{"compound": "tetragonal (P42/nmc) HfO₂ co-doped with Gd on 6.25% and Sc on 6.25% of the cation sites, with compensating vacancies on 3.12% of the O sites", "system": "stress-free, one quasi-random Hf28Gd2Sc2O62 cell", "method": "r²SCAN+rVV10", "remark": "this method missed its lab check; the tetragonal cell is distorted, and is tetragonal only on average", "ΔE relative to the polar Pca2_1 phase [meV per formula unit]": -9.5}
{"compound": "Lu/Ta-codoped HfO₂ in the antipolar Pbca phase, 6.25 cation% Lu and 6.25 cation% Ta", "system": "stress-free, one quasi-random Hf28Lu2Ta2O64 cell", "method": "HSE06 on r²SCAN+rVV10 geometries", "remark": "not checked against measurements", "ΔE relative to the polar Pca2_1 phase [meV per formula unit]": -12.8}
{"compound": "tetragonal (P42/nmc) ZrO₂ co-doped with Al on 12.5% and Si on 6.25% of the cation sites, with compensating vacancies on 3.12% of the O sites", "system": "stress-free, one quasi-random Zr26Al4Si2O62 cell", "method": "DFT-r2SCAN", "remark": "the same calculation in r2SCAN+rVV10 missed its lab check; the polar phase is strongly distorted", "ΔE relative to the polar Pca2_1 phase [meV per formula unit]": -121.3}
{"compound": "monoclinic HfO₂, space group P21/c, with Gd on 12.5% and Ta on 12.5% of cation sites", "system": "stress-free, one quasi-random Hf24Gd4Ta4O64 cell", "method": "HSE06 on r²SCAN+rVV10 geometries", "remark": "not checked against measurements", "ΔE relative to the polar Pca2_1 phase [meV per formula unit]": -41.7}
{"compound": "t-HfO₂:Sc (P42/nmc) with 12.5% Sc on the cation sublattice and 3.12% charge-compensating V_O on the O sublattice", "system": "stress-free, one quasi-random Hf28Sc4O62 cell", "method": "r²SCAN+rVV10", "remark": "this method missed its lab check; the tetragonal cell is distorted, and is tetragonal only on average", "ΔE relative to the polar Pca2_1 phase [meV per formula unit]": 12.3}
{"compound": "monoclinic (P21/c) HfO2 with Al on 12.5% of the cation sites, Ti on 6.25% of the cation sites and compensating vacancies on 3.12% of the O sites", "system": "stress-free, one quasi-random Hf26Al4Ti2O62 cell", "method": "r²SCAN+rVV10", "remark": "not checked against measurements; the polar phase is strongly distorted", "ΔE relative to the polar Pca2_1 phase [meV per formula unit]": -60.2}
{"compound": "t-ZrO₂:Nd (P42/nmc) with 12.5% Nd on the cation sublattice and 3.12% charge-compensating V_O on the O sublattice", "system": "stress-free, one quasi-random Zr28Nd4O62 cell", "method": "DFT-r2SCAN", "remark": "the same calculation in r2SCAN+rVV10 missed its lab check; the polar phase is strongly distorted", "ΔE relative to the polar Pca2_1 phase [meV per formula unit]": -22.9}
{"compound": "monoclinic (P21/c) ZrO2 with Ce on 6.25% of the cation sites, with the dopants filling adjacent cation planes in turn, normal to the polar phase's b axis", "system": "stress-free, Zr30Ce2O64 cell", "method": "HSE06 on r²SCAN+rVV10 geometries", "remark": "not checked against measurements", "ΔE relative to the polar Pca2_1 phase [meV per formula unit]": -49.1}
{"compound": "antipolar orthorhombic (Pbca) HfO2 with Cd on 6.25% of the cation sites and compensating vacancies on 3.12% of the O sites", "system": "stress-free, one quasi-random Hf30Cd2O62 cell", "method": "r²SCAN+rVV10", "remark": "not checked against measurements", "ΔE relative to the polar Pca2_1 phase [meV per formula unit]": -22.5}
{"compound": "monoclinic Hf₀.₅Zr₀.₅O₂ of space group P21/c doped with La (12.5% of cation sites) and Ge (6.25% of cation sites), compensated by vacancies on 3.12% of O sites", "system": "stress-free, one quasi-random Hf13Zr13La4Ge2O62 cell", "method": "DFT-PBEsol", "remark": "not checked against measurements", "ΔE relative to the polar Pca2_1 phase [meV per formula unit]": 1.2}
{"compound": "Gd/Ge co-doped ZrO₂ (12.5/6.25 cat.%, antipolar o-phase, Pbca) with 3.12% of its O sites vacant for charge balance", "system": "stress-free, one quasi-random Zr26Gd4Ge2O62 cell", "method": "HSE06 on r²SCAN+rVV10 geometries", "remark": "not checked against measurements; the polar phase is strongly distorted", "ΔE relative to the polar Pca2_1 phase [meV per formula unit]": 11.8}
{"compound": "tetragonal (P42/nmc) ZrO2 with Al on 3.12% of the cation sites, Sc on 3.12% of the cation sites and compensating vacancies on 1.56% of the O sites", "system": "stress-free, one quasi-random Zr30AlScO63 cell", "method": "DFT-PBEsol", "remark": "the same calculation in r2SCAN+rVV10 missed its lab check", "ΔE relative to the polar Pca2_1 phase [meV per formula unit]": 1.7}
{"compound": "tetragonal P42/nmc phase of ZrO₂ with Si on 3.12% of the cation sublattice and charge-uncompensated vacancies on 3.12% of the O sublattice", "system": "stress-free, one quasi-random Zr31SiO62 cell", "method": "DFT-PBEsol", "remark": "the same calculation in r2SCAN+rVV10 missed its lab check", "ΔE relative to the polar Pca2_1 phase [meV per formula unit]": -5.9}
{"compound": "Al-doped antipolar orthorhombic Pbca HfO₂ with 6.25% Al on the cation sites and 1.56% charge-compensating O vacancies on the O sites", "system": "stress-free, one quasi-random Hf30Al2O63 cell", "method": "HSE06 on r²SCAN+rVV10 geometries", "remark": "not checked against measurements", "ΔE relative to the polar Pca2_1 phase [meV per formula unit]": 7.8}
{"compound": "t-HfO₂:Bi (P42/nmc) with 6.25% Bi on the cation sublattice and 1.56% charge-compensating V_O on the O sublattice", "system": "stress-free, one quasi-random Hf30Bi2O63 cell", "method": "r²SCAN+rVV10", "remark": "this method missed its lab check; the tetragonal cell is distorted, and is tetragonal only on average", "ΔE relative to the polar Pca2_1 phase [meV per formula unit]": 43.7}
{"compound": "Ba-doped antipolar orthorhombic Pbca HfO₂ with 6.25% Ba on the cation sites and 3.12% charge-compensating O vacancies on the O sites", "system": "stress-free, one quasi-random Hf30Ba2O62 cell", "method": "DFT-r2SCAN", "remark": "not checked against measurements", "ΔE relative to the polar Pca2_1 phase [meV per formula unit]": -24.2}
{"compound": "Fe-doped antipolar orthorhombic Pbca HfO₂ with 12.5% Fe on the cation sites and 3.12% charge-compensating O vacancies on the O sites", "system": "stress-free, one quasi-random Hf28Fe4O62 cell", "method": "r²SCAN+rVV10", "remark": "not checked against measurements; an electronic state is unsure", "ΔE relative to the polar Pca2_1 phase [meV per formula unit]": -8.4}
{"compound": "monoclinic HfO₂, space group P21/c, with Gd on 3.12% and Ta on 3.12% of cation sites", "system": "stress-free, one quasi-random Hf30GdTaO64 cell", "method": "r²SCAN+rVV10", "remark": "not checked against measurements", "ΔE relative to the polar Pca2_1 phase [meV per formula unit]": -39.3}
{"compound": "t-ZrO₂:Mn (P42/nmc) with 9.38% Mn on the cation sublattice and 4.69% charge-compensating V_O on the O sublattice", "system": "stress-free, one quasi-random Zr29Mn3O61 cell", "method": "r²SCAN+rVV10", "remark": "this method missed its lab check; a more distorted form of the stress-free polar phase is lower; an electronic state is unsure", "ΔE relative to the polar Pca2_1 phase [meV per formula unit]": -37.3}
{"compound": "Sn-doped m-ZrO₂ (space group P21/c), 6.25 cat.% Sn, with uncompensated O vacancies at 3.12% of O sites", "system": "stress-free, one quasi-random Zr30Sn2O62 cell", "method": "DFT-PBEsol", "remark": "not checked against measurements", "ΔE relative to the polar Pca2_1 phase [meV per formula unit]": -32.1}
{"compound": "Lu/Nb-codoped Hf₀.₅Zr₀.₅O₂ in the antipolar Pbca phase, 12.5 cation% Lu and 12.5 cation% Nb", "system": "stress-free, one quasi-random Hf12Zr12Lu4Nb4O64 cell", "method": "DFT (LDA)", "remark": "not checked against measurements", "ΔE relative to the polar Pca2_1 phase [meV per formula unit]": -15.3}
{"compound": "t-Hf₀.₅Zr₀.₅O₂:Sc (P42/nmc) with 6.25% Sc on the cation sublattice and 1.56% charge-compensating V_O on the O sublattice", "system": "stress-free, one quasi-random Hf15Zr15Sc2O63 cell", "method": "r²SCAN+rVV10", "remark": "this method missed its lab check", "ΔE relative to the polar Pca2_1 phase [meV per formula unit]": 33.4}
{"compound": "Y,Ta:HfO₂, orthorhombic Pbcn, 6.25% Y + 6.25% Ta on cation sites", "system": "stress-free, one quasi-random Hf28Y2Ta2O64 cell", "method": "HSE06 on r²SCAN+rVV10 geometries", "remark": "not checked against measurements", "ΔE relative to the polar Pca2_1 phase [meV per formula unit]": -8.1}
{"compound": "HfO₂:Ta,N (P21/c monoclinic) with 6.25% cation-site Ta and 3.12% anion-site N", "system": "stress-free, one quasi-random Hf30Ta2O62N2 cell", "method": "r²SCAN+rVV10", "remark": "not checked against measurements", "ΔE relative to the polar Pca2_1 phase [meV per formula unit]": -52.9}